Computed values

We ran LAK on r2SCAN geometries on a Ga atom (bonded to 4 O; 3.01 Å from the defect) at an O vacancy holding two H (charge +2; as one H on metal and a hydroxyl; the missing O was bonded to 1 In, 1 Ga and 1 Zn; nearest metals Ga at 1.8 Å, Zn at 2.1 Å, In at 2.1 Å, Ga at 3.0 Å and Zn at 3.6 Å) in a-InGaZnO (In:Ga:Zn = 2:1:1) (remark: such values missed their lab check; a learned potential made the glass; includes a lasting rearrangement of the glass) and found that its C_Q(⁷¹Ga) is 24.6 MHz. When a Ga atom (bonded to 5 O; 2.78 Å from the defect) at interstitial H (charge +1; as a hydroxyl; nearest metals Ga at 2.4 Å, Ga at 2.5 Å, Ga at 2.8 Å, Ga at 2.8 Å and In at 3.2 Å) in a-InGaZnO (In:Ga:Zn = 2:3:1) is calculated with HSE06 on r2SCAN geometries (remark: such values missed their lab check; a learned potential made the glass), the C_Q(⁷¹Ga) is 13.9 MHz. When a Ga atom (neighbours O at 1.80, 1.93, 2.11 and 2.23 Å; H at 1.56 Å; nearest metal Ga at 2.89 Å; 1.56 Å from the defect) at interstitial H (charge -1; as H on metal; nearest metals Ga at 1.6 Å, Ga at 2.0 Å, Ga at 2.4 Å, In at 3.1 Å and Ga at 3.2 Å) in amorphous ternary oxide containing indium and gallium in a mole ratio of 1 to 5 is calculated with HSE06 on r2SCAN geometries (remark: such values missed their lab check; a learned potential made the glass; usually not the lowest form at this charge), the C_Q(⁷¹Ga) is -35.1 MHz and the quadrupolar asymmetry parameter ηQ is 0.86. When a Ga atom (bonded to 4 O; 3.50 Å from the defect) at interstitial H (charge +1; as a hydroxyl; nearest metals Zn at 2.5 Å, Zn at 2.6 Å, In at 2.7 Å, Zn at 2.9 Å and Zn at 3.0 Å) in a-InGaZnO4 cooled at a rate of 3 × 10¹² K/s is calculated with LAK on r2SCAN geometries (remark: such values missed their lab check; a learned potential made the glass), the C_Q(⁷¹Ga) is -5.1 MHz. We ran HSE06 on r2SCAN geometries on a Ga atom (with a share of the trapped electrons; neighbours O at 1.86, 1.94, 1.94 and 2.12 Å; nearest metal Ga at 2.54 Å; 1.7 Å from the defect) at an O vacancy (charge 0; the missing O was bonded to 3 Ga; nearest metals Ga at 1.5 Å, Ga at 1.7 Å, Ga at 2.0 Å, Ga at 2.8 Å and Ga at 3.1 Å) in Ga2O3 in the amorphous phase (remark: such values missed their lab check; a learned potential made the glass) and found that its C_Q(⁷¹Ga) is -15.6 MHz and its quadrupolar asymmetry parameter ηQ is 0.58. When a Ga atom (bonded to 4 O at 1.81 to 1.95 Å) in amorphous In-Ga-Zn oxide (In:Ga:Zn = 1:3:6) (defect-free, quenched sample 4) is calculated with r2SCAN (remark: such values missed their lab check; a learned potential made the glass), the C_Q(⁷¹Ga) is 24.6 MHz and the quadrupolar asymmetry parameter ηQ is 0.28. We ran r2SCAN on a Ga atom (bonded to 4 O; 3.11 Å from the defect) at interstitial H (charge -1; as a hydroxyl; nearest metals In at 2.6 Å, In at 2.8 Å, In at 2.9 Å, Ga at 3.0 Å and In at 3.1 Å) in a-InGaZnO (In:Ga:Zn = 2:2:1) (remark: such values missed their lab check; a learned potential made the glass; the structure isn't a minimum in HSE06; metals trap two of the electrons, and in HSE06 such forms are almost never as stable as charge +1; includes a lasting rearrangement of the glass) and found that its C_Q(⁷¹Ga) is 12.6 MHz and its quadrupolar asymmetry parameter ηQ is 0.30. We ran r2SCAN on a Ga atom (bonded to 4 O; 3.14 Å from the defect) at an O vacancy holding one H (charge +1; as H on metal; the missing O was bonded to 3 Ga; nearest metals Ga at 1.8 Å, Ga at 2.3 Å, Ga at 2.8 Å, Ga at 3.0 Å and Ga at 3.1 Å) in a-InGaZnO (In:Ga:Zn = 1:4:1) (remark: such values missed their lab check; a learned potential made the glass) and found that its C_Q(⁷¹Ga) is 25.8 MHz and its quadrupolar asymmetry parameter ηQ is 0.79. When a Ga atom (bonded to 4 O; to 5 O without the defect; 2.00 Å from the defect) at an O vacancy (charge 0; the missing O was bonded to 1 In and 2 Ga; nearest metals Ga at 1.4 Å, In at 1.9 Å, Ga at 2.0 Å, In at 3.5 Å and In at 3.6 Å) in amorphous In-Ga-Zn oxide (In:Ga:Zn = 4:1:1) is calculated with HSE06 on r2SCAN geometries (remark: such values missed their lab check; a learned potential made the glass; the sign means little, as η is near 1), the C_Q(⁷¹Ga) is -21.8 MHz. We ran LAK on r2SCAN geometries on a Ga atom (bonded to 4 O; 3.03 Å from the defect) at an O vacancy (charge +2; the missing O was bonded to 4 Zn; nearest metals Zn at 2.1 Å, Zn at 2.4 Å, Zn at 2.5 Å, Zn at 2.9 Å and Ga at 3.0 Å) in amorphous Ga-Zn oxide (Ga:Zn = 1:2) (remark: such values missed their lab check; a learned potential made the glass; includes a lasting rearrangement of the glass) and found that its C_Q(⁷¹Ga) is 7.9 MHz. We ran HSE06 on r2SCAN geometries on a Ga atom (bonded to 4 O at 1.82 to 1.91 Å) (the higher in coupling of 2 such) in a-InGaZnO (In:Ga:Zn = 1:2:1) (undefected host, quenched structure no. 1) (remark: such values missed their lab check; a learned potential made the glass) and found that its C_Q(⁷¹Ga) is 22.1 MHz. We ran HSE06 on r2SCAN geometries on a Ga atom (bonded to 4 O; 3.01 Å from the defect) at an O vacancy holding two H (charge 0; as two H on metals; the missing O was bonded to 2 Ga and 1 Zn; nearest metals Ga at 1.9 Å, Ga at 2.0 Å, Zn at 2.2 Å, Ga at 3.1 Å and Ga at 3.2 Å) in a-InGaZnO (In:Ga:Zn = 1:3:2) (remark: such values missed their lab check; a learned potential made the glass) and found that its C_Q(⁷¹Ga) is -19.3 MHz. When a Ga atom (bonded to 4 O; 3.87 Å from the defect) (the lower in coupling of 2 such) at an O vacancy holding one H (charge -1; as H on metal; the missing O was bonded to 3 Ga; nearest metals Ga at 1.6 Å, Ga at 1.8 Å, Ga at 2.1 Å, Ga at 3.4 Å and Ga at 3.4 Å) in amorphous ternary oxide containing gallium and zinc in a mole ratio of 5 to 1 is calculated with HSE06 on r2SCAN geometries (remark: such values missed their lab check; a learned potential made the glass; metals trap two of the electrons, and in HSE06 such forms are almost never as stable as charge +1), the C_Q(⁷¹Ga) is 8.4 MHz. We ran LAK on r2SCAN geometries on a Ga atom (bonded to 4 O at 1.80 to 1.90 Å) in a-InGaZnO (In:Ga:Zn = 3:1:1) (undefected host, quenched structure no. 3) (remark: such values missed their lab check; a learned potential made the glass) and found that its C_Q(⁷¹Ga) is -15.5 MHz. When a Ga atom (bonded to 4 O; to 5 O without the defect; 3.23 Å from the defect) at an O vacancy (charge +2; the missing O was bonded to 4 In; nearest metals In at 2.0 Å, In at 2.2 Å, In at 2.3 Å, In at 3.0 Å and Ga at 3.2 Å) in amorphous ternary oxide containing indium and gallium in a mole ratio of 3 to 1 is calculated with LAK on r2SCAN geometries (remark: such values missed their lab check; a learned potential made the glass), the C_Q(⁷¹Ga) is -14.3 MHz. We ran HSE06 on r2SCAN geometries on a Ga atom (bonded to 4 O at 1.85 to 1.89 Å) in amorphous ternary oxide containing gallium and zinc in a mole ratio of 2 to 1 (undefected host, quenched structure no. 1) (remark: such values missed their lab check; a learned potential made the glass) and found that its C_Q(⁷¹Ga) is -9.7 MHz.